Simulation summary

[r2SCAN] oxygen at the coincidence-lattice interface between Mo(110) and bcc Ta(110), 1 solute per 0.63 nm², 9:8 surface unit cell match, twist angle 19.5°, Ta strain 1.1% and 1.1% (remark: not checked against measurements; an idealized interface, with no sites tried inside the Ta; an atom of the conductor has entered the other material): free-surface segregation energy from an interstitial site in bulk Mo (negative if bound) (solute on the Ta fracture surface) = -5.17 eV